According to r2SCAN+rVV10, a full inhibitor layer of HCOOH (bound by HCOOH + OH* → CHO2* + H2O) on a-HfO₂ (6.7 OH/nm²) (1.19 nm² periodic slab, molecular surface concentration 6.7 nm⁻²) (remark: one patch of a glass that a learned potential made) has a mean d(O-Hf) of the bonds to the surface of 2.27 Å, a mean d(C-Hf) of the bonds to the surface of 2.68 Å, a mean net Bader charge of the largest adsorbed fragment per molecule of -0.75 e and a change in surface dipole moment per simulation cell from the uninhibited surface (positive when its positive end faces outward) of -0.06 e Å.